compound; symmetry; theory; ΔH_f [eV per atom]
ZrPCl; #186; GGA-PBE; -1.2
GaCoCe; #62; r²SCAN; -0.4
NbAuAl; Cmcm; r²SCAN; -0.4
ZnAg₅Pm; #119; r²SCAN; -0.2